Within r²SCAN, Ti4ON (I41md) is found to have a formation energy from the elements of -1.7 eV/atom.